Calculated properties

[HSE06] Mn4LiCo7Si4 (Immm), close pair: density of states within about 0.4 eV of the Fermi level = 0.228 states/eV per atom, spin polarisation near the Fermi level = 27.15 %, net spin moment of the cell = 42.93 μB, largest spin moment on one atom = 3.670 μB